| crystal | symmetry | case | method | remark | result | experiment |
|---|---|---|---|---|---|---|
| Cu2HgZn5Al2Te10 | C2 | - | r2SCAN+rVV10 | - | cell volume per atom 28 Å³ per atom | - |
| Mg2CdZn7Te2O16 | C2221 | lithium incorporated on the zinc sublattice | derived from HSE06, and from the study of a defect (r2SCAN, against HSE06's band edges, with one trapped carrier's self-interaction removed) | - | depth of the dopant acceptor level from the nearest band edge 1.06 eV | - |
| Cu2CdSiS4 | Pmn21 | Cu vacancy | a hydrogen-like model (on r2SCAN+rVV10's band mass) | a hydrogen-like estimate | defect acceptor level above the valence band edge 0.13 eV; depth of the defect's deepest level from the nearer band edge 0.13 eV | - |
| Sc2Cr3N6 | P63/mcm | - | r2SCAN | - | cell volume per atom 10 Å³ per atom | - |
| MoTeSe | C2/m | - | r2SCAN+rVV10 | - | magnetic moment 0.0 Bohr magnetons per atom | - |
| Be3Al2Si3As8 | P-4 | non-spin-polarized | HSE06 | - | computed direct band gap 1.66 eV; mass per unit volume 4.00 g/cm^3 | - |
| NiTe2 | Pa-3 | - | r2SCAN | - | mass per unit volume 7.70 g/cm^3; energy above the lowest-energy combination of other phases 63 meV/atom; atomisation energy per atom 3.23 eV/atom; electronic density of states at the Fermi level N(EF) 0.16 per eV per atom | NiTe2 (melonite, P-3m1): density = 7.72 g/cm³ |
| BaFe4B4 | P42/n | - | PBEsol | - | incompressibility 176 GPa | - |